SnNi4Zr (#216) / RPA@r2SCAN / formation energy from the elements -0.38 eV per atom
ordered Sn0.125Ge0.125Si0.75 (#111), -1.2% equibiaxial strain in (001) / r2SCAN / lowest Γ-point phonon frequency excluding acoustic modes (imaginary reported as negative) 90.69 cm-1
Cu4TiMg (#216), fixed MgHfCu4 cell / r2SCAN / ⟨d_NN⟩ 2.605 Å / average Ti-site bond length (16 nearest neighbors) 2.922 Å
NbCu (P4/mmm) / LDA / volume per atom 14.3 Å^3/atom